amorphous GeS2, reaction S-S + CH3OH → S-OCH3 + H-S of one molecule with one S-S bond, at one 2.06 Å bond picked for a low transition state, with the attacked S bonded to 1 S and 1 Ge, and the leaving S to 1 S and 1 Ge at an angle of 93° to the bond, with the molecule beside it, before it reacts; r2SCAN+rVV10 (remark: a learned potential made the glass); Bader charge of the attacked S: -0.29 e; Bader charge of the leaving S: -0.33 e; Bader charge of the molecule's O: -1.18 e; Bader charge of the transferred H: 0.60 e